Calculated properties

harmonic transition-state theory on RPBE//rev-vdW-DF2 predicts that HCOOH* decomposition to CHOH* and O* on the (110) face of molybdenum carrying 2.3 acetylacetonate groups per square nanometer (1.75 nm² cell, acac: acetylacetonate) (remark: the layer has a lower arrangement that the search missed; any barrier to entering the layer is left out) has a log10 of the reaction probability per collision from the gas (300 °C, if the layer doesn't block it) of -6.3.